Within r²SCAN+rVV10, the reaction Hf(NMe2)4 → C8H23HfN4* + H* (by C-H scission; Hf(NMe2)4 = tetrakis(dimethylamido)hafnium) at a full inhibitor layer of thiophene (bound by thiophene → C4H3S* + ½ H2; 4.7 per nm²), less one molecule per cell, on clean copper (111) surface (simulation cell cross-section 1.48 nm²) (remark: not checked against measurements; a product has no bond to the surface, and might desorb) is found to have an energy of the adsorbed products relative to the separated reactants of 0.08 eV.

The reaction Si2H6(g) → Si2H5* + H* (dissociative adsorption; Si2H5 goes to the Ga atom and H to the Si atom) at the two atoms of one dimer (bare Si and bare Ga) on clean Si(001)-2×1 (2.36 nm² cell) was studied in rev-vdW-DF2//r²SCAN+rVV10 (remark: not checked against measurements; one fragment hasn't reached its own site; other bonds change too), where its product energy referenced to the separated reactants equals -0.72 eV.

Within optB88-vdW//r²SCAN+rVV10, the reaction N-H* + SiH3(NSi2H6) → N-SiH3* + disilazane on amorphous Si3N4 with 4.3 NH2 and 4.3 NH per nm² (1.16 nm² cell) (remark: not checked against measurements; its edge-sharing tetrahedra may be unusually reactive; one patch of a glass that a learned potential made; the slab has a lower form) is found to have an energy of the adsorbed products relative to the separated reactants of -0.88 eV, a ΔE, separated reactants → separated products of -0.28 eV and a by-product desorption energy of 0.60 eV.

Within rev-vdW-DF2, the elementary step Ti(NH)Br2* → TiBr2* + NH* on TiN(100) with mixed N/Ti termination (remark: this method puts whole depositions too far uphill) is found to have a reaction energy with each species adsorbed separately of 2.00 eV.

Within ωB97M-V//r²SCAN+rVV10, the reaction Ru(C6H6)(chd) → Ru(C6H6)* + chd (Ru(C6H6)(chd) = (benzene)(1,3-cyclohexadiene)ruthenium) at a full inhibitor layer of (dimethylamino)trimethylsilane (bound by SiMe3(NMe2) + H* → SiC3H9* + C2H7N; 2.8 per nm²), less one molecule per cell, on amorphous SiO2 with 4.1 OH per nm² (1.45 nm² cell) (remark: not checked against measurements; one patch of a glass that a learned potential made; the slab has a lower form) is found to have a ΔE, separated reactants → separated products of 2.96 eV.

Within RPBE//rev-vdW-DF2, the reaction Ru(C2H5)Cp(CO)2* + H* → Ru(C2H5)(CO)2* + CpH* on Ru(0001) (remark: this method puts whole depositions too far uphill) is found to have a reaction energy with each species adsorbed separately of -0.70 eV.

Al(CH3)BrCl* → Al(CH3)Br* + Cl* on Al/Sc-terminated Al3Sc(111) was studied in rev-vdW-DF2 (remark: this method puts whole depositions too far uphill), where its reaction energy with each species adsorbed separately equals -0.12 eV.

The reaction [C5H7O2]* + MoOCl4 → Cl* + [C5H7O2]MoOCl3* at a full inhibitor layer of acetylacetone (enol) (bound by Hacac + OH* → C5H7O2* + H2O; 3.6 per nm²) on amorphous Al2O3 surface with an OH density of 7.2 nm⁻² (simulation cell cross-section 1.11 nm²) was studied in r²SCAN+rVV10 (remark: not checked against measurements; a product has no bond to the surface, and might desorb; one patch of a glass that a learned potential made; the slab has a lower form), where its energy of the adsorbed products relative to the separated reactants equals -1.19 eV.

Within r²SCAN+rVV10//rev-vdW-DF2, AlH3F* → AlH2F* + H* on Al/Rh-terminated RhAl(110) (remark: this method puts whole depositions too far uphill) is found to have a reaction energy with each species adsorbed separately of -0.40 eV.

Within optB88-vdW//rev-vdW-DF2, the reaction H2O2* → OOH* + H* on Ir(111) (remark: not checked against measurements) is found to have a reaction energy with each species adsorbed separately of -0.07 eV.

The reaction Ru(acac)2(CO)2 → C12H13O6Ru* + H* (by C-H scission; Ru(acac)2(CO)2 = bis(acetylacetonato)dicarbonylruthenium) on clean tungsten (110) surface (simulation cell cross-section 1.48 nm²) was studied in r²SCAN+rVV10 (remark: not checked against measurements), where its energy of the adsorbed products relative to the separated reactants equals -5.39 eV.

(CH3)3CNH2* → (CH3)3CNH* + H* on Mo(110) was studied in r²SCAN+rVV10//rev-vdW-DF2 (remark: not checked against measurements), where its reaction energy with each species adsorbed separately equals -0.97 eV.

Within RPBE//rev-vdW-DF2, the transfer of one O atom from adsorbed CH3C(O)2CHC(CH3)O to the Co(0001) surface to leave adsorbed acetylacetonate (acac: acetylacetonate) (remark: not checked against measurements) is found to have a reaction energy with each species adsorbed separately of -0.77 eV.

The etch step (*Si)2(*SiH)SiH + F2(g) → (*Si)2SiHF + *SiHF (F2 breaking the Si-Si dimer bond; doped with As; As in place of a subsurface Si, two bonds from the site) on (2×1)-reconstructed Si(100) carrying one H on every dimer atom (1.18 nm^2 surface supercell) was studied in HSE06-D3(BJ)//r²SCAN+rVV10 (remark: not checked against measurements), where its energy of reaction, separated reactants to product equals -7.56 eV.

the reaction Ti(N(CH3)2)* → Ti(CH3NCH2)* + H* on Si-terminated C54-TiSi2(111) was studied in RPBE//rev-vdW-DF2 (remark: this method puts whole depositions too far uphill), where its reaction energy with each species adsorbed separately equals 0.67 eV.

Within r²SCAN+rVV10, the reaction Al (adatom) + Ga (top layer) → Al (top layer) + Ga (adatom) (an adatom's exchange into the top layer) on adsorbate-free GaP(110) (periodic surface cell, 1.25 nm²) (remark: not checked against measurements) is found to have an energy change of the reaction of -0.65 eV.

Within RPBE//rev-vdW-DF2, the reaction HfNBr2* → HfNBr* + Br* on Hf/N-terminated HfN(100) (remark: this method puts whole depositions too far uphill; the program warned about an electronic state) is found to have a reaction energy with each species adsorbed separately of 0.23 eV.

The reaction H* + H* → H2(g) (recombinative desorption) at neighbouring atoms of two dimers in one row (Si-H and C-H) on (001)-(2×1) surface of Si, clean away from the reaction site (periodic surface cell, 2.36 nm²) was studied in RPBE//r²SCAN+rVV10 (remark: not checked against measurements; a state with two lone dangling bonds may have a lower, spin-polarized form), where its ΔE_rxn (separated products) equals 1.53 eV, its reaction energy to the adsorbed products, before desorption equals 1.53 eV and its product desorption energy equals -0.01 eV.

scission of CO2* into CO* and O* on γ-TiAl(110) terminated by Al was studied in r²SCAN+rVV10//rev-vdW-DF2 (remark: not checked against measurements; the slab's lower magnetic state isn't used), where its reaction energy with each species adsorbed separately equals -1.78 eV.

The reaction N-H* + PCl3 → N-PCl2* + HCl on a-Si2N2O (NH2: 1.7 nm⁻², OH: 3.4 nm⁻², NH: 3.4 nm⁻²) (simulation cell cross-section 1.18 nm²) was studied in r²SCAN+rVV10 (remark: not checked against measurements; its edge-sharing tetrahedra may be unusually reactive; one patch of a glass that a learned potential made; the adsorbed by-product has given its proton to another atom; the slab has a lower form), where its energy of the adsorbed products relative to the separated reactants equals -0.95 eV and its by-product desorption energy equals 0.74 eV.

The reaction Hf(NMe2)4 → Hf(NMe2)3* + NMe2* (Hf(NMe2)4 = tetrakis(dimethylamido)hafnium) at a full inhibitor layer of butanethiol (bound by BuSH + OH* → C4H9S* + H2O; 4.1 per nm²), less one molecule per cell, on Mo native oxide, modeled as a-MoO3 with 4.1 OH/nm² (simulation cell cross-section 1.46 nm²) was studied in HSE06-D3(BJ)//r²SCAN+rVV10 (remark: not checked against measurements; in the adsorbed product the ligand only bridges to the surface; one patch of a glass that a learned potential made), where its energy of the adsorbed products relative to the separated reactants equals -0.43 eV.

Within ωB97M-V//r²SCAN+rVV10, the reaction Si-H* + BCl3 → Si-Cl* + BHCl2 on Si0.5Ge0.5(100)-(2×1), with one H on each dimer atom (1.22 nm² cell) (remark: not checked against measurements; one random arrangement of the alloy) is found to have an energy of the adsorbed products relative to the separated reactants of -0.50 eV, a ΔE, separated reactants → separated products of -0.27 eV and a by-product desorption energy of 0.22 eV.

Within r²SCAN+rVV10//rev-vdW-DF2, the reaction CH2CHCCH* → CH2CHCC* + H* on Si-terminated PtSi(011) (axes b < a < c) (remark: not checked against measurements; the surface itself rearranges) is found to have a reaction energy with each species adsorbed separately of 0.58 eV.

Within rev-vdW-DF2, the reaction Pt(MeCp)(CH3)3* → Pt(CH3)3* + (MeCp)* on Pt(111) (remark: this method puts whole depositions too far uphill) is found to have a reaction energy with each species adsorbed separately of -2.26 eV.

the reaction (Cp)* → cyclo[CCHCHCHCH]* + H* on Si-terminated tetragonal MoSi2(112) was studied in rev-vdW-DF2 (remark: not checked against measurements; the surface itself rearranges), where its reaction energy with each species adsorbed separately equals -0.09 eV.

Within PBE0-D3(BJ) on r²SCAN+rVV10 geometries, the reaction P-O + H2O → P-OH + H-O of one molecule with one P-O bond in phosphosilicate glass (P/Si molar ratio 0.125, simulated as Si32P4O74) (at one 1.58 Å bond picked for a low transition state and for a low product, with the attacked P bonded to 4 O, and the leaving O to 1 P and 1 Si at an angle of 147° to the bond) (remark: the same calculation in r2SCAN+rVV10 missed its lab check on reaction energies; the glass is a bond-switching model; other bonds change too) is found to have a reaction energy ΔE referenced to the isolated molecule and the bare glass, negative if favorable of -0.76 eV.

Within rev-vdW-DF2, the reaction CH2C(CH)N* → CHC(CH)N* + H* on Si-terminated CoSi2(111) (remark: not checked against measurements) is found to have a reaction energy with each species adsorbed separately of 0.56 eV.

the reaction MoO2Br2* → MoOBr2* + O* on Si-terminated Mo3Si(110) was studied in rev-vdW-DF2 (remark: this method puts whole depositions too far uphill), where its reaction energy with each species adsorbed separately equals 0.08 eV.

Within optB88-vdW//rev-vdW-DF2, CH2CHCHCH2O* → CH2CHCHCH2* + O* on Rh(211) (remark: not checked against measurements) is found to have a reaction energy with each species adsorbed separately of -0.77 eV.

the elementary step Al(CH2CHCH2)(C2H5)2* → Al(C2H5)2* + CH2CHCH2* on NiAl(110) with mixed Al/Ni termination was studied in RPBE//rev-vdW-DF2 (remark: this method puts whole depositions too far uphill), where its reaction energy with each species adsorbed separately equals -0.42 eV.

The reaction C4H10O3P* + H2O → BuPO3H2 + OH* at a full inhibitor layer of butylphosphonic acid (bound by BuPO3H2 + OH* → PC4H10O3* + H2O; 5.6 per nm²) on Cu native-oxide surrogate, Cu2O(100) with 5.6 bridging OH per square nanometer (simulation cell cross-section 1.43 nm²) was studied in HSE06-D3(BJ)//r²SCAN+rVV10 (remark: r2SCAN+rVV10 missed its lab check on layers' densities and losses), where its energy of the adsorbed products relative to the separated reactants equals 0.99 eV, its ΔE, separated reactants → separated products equals 1.28 eV and its by-product desorption energy equals 0.29 eV.

Within rev-vdW-DF2, CH3C(C)CH2* → CH2C(C)CH2* + H* on the Al-terminated Al3Ta(110) surface (remark: not checked against measurements) is found to have a reaction energy with each species adsorbed separately of 0.47 eV.